According to PBE, a neutral Ge vacancy in Hf2Ge [I4/mcm] (24-atom cell) has a density of states within about 0.4 eV of the Fermi energy of 0.563 states/eV per atom.

According to PBEsol, TiIrO4 [P21/c] has a density of states within about 0.4 eV of the Fermi energy of 0.444 states/eV per atom.

At the LDA level, a neutral W vacancy in TaWS2Se2 [P-6m2] (24-atom cell) shows a density of states within about 0.4 eV of the Fermi energy of 0.714 states/eV per atom.

At the RPBE level, a P-for-C substitution in Ge2SiC [Pmm2] (doped with 25% phosphorus) (remark: doubtful: the cells may differ in a second way, such as a distortion that only some of them made, so their differences needn't come from the stated change) shows a density of states within about 0.4 eV of the Fermi energy of 0.198 states/eV per atom.

At the PBEsol level, a neutral Ni-on-Co antisite in TiCoNiSi6 [P3m1] (36-atom cell) shows a density of states within about 0.4 eV of the Fermi energy of 0.274 states/eV per atom.

At the PW91 level, Li2Si [R-3m] shows a density of states within about 0.4 eV of the Fermi energy of 0.191 states/eV per atom.

According to LAK, a neutral N-site vacancy (next to 1 Hf and 5 Zr) in HfZr3NbN5 [Cm] (periodic cell with 30 atoms) has a density of states within about 0.4 eV of the Fermi energy of 0.344 states/eV per atom.

According to LDA, a B-for-C substitution (site 3 of 3) in Hf3W3C5 [Cm] (doped with 6.67% boron) has a density of states within about 0.4 eV of the Fermi energy of 0.334 states/eV per atom.